r2SCAN+rVV10 run on alpha-cristobalite SiO2 (101) surface carrying 4.9 × 10¹⁴ single silanols/cm², gain peak (mostly the antisymmetric C-H stretch of CH3 bonded to Al) in the infrared difference spectrum (after less before, reacting groups only, field normal to the surface, 20 cm-1 line width) of the step O-SiMe3* + AlMe3 → O-AlMe2* + SiMe4 (earlier: SiMe3(NMe2) binds at O-H and loses NMe2 as HNMe2), 1.6 nm² supercell (remark: such values missed their lab check in r2SCAN+rVV10; the product may have lower forms) finished: harmonic frequency ω = 3055 cm⁻¹